Calculated properties

formula  symmetry  case  functional  remark  result
Si (silicon)  #194  1/3[1$\bar{1}$00](0001) slip, glide set  LDA on r2SCAN geometries  not checked against measurements  unstable stacking-fault energy, relaxed only along the normal 1784 mJ/m²; generalized stacking fault energy (GSFE) at the end of the slip path, relaxed only normal to the fault plane -26.9 mJ/m²
Pt (platinum)  #225  1/2[1$\bar{1}$0](111) slip  RPBE on r2SCAN geometries  not checked against measurements  unstable stacking-fault energy, relaxed only along the normal 432 mJ/m²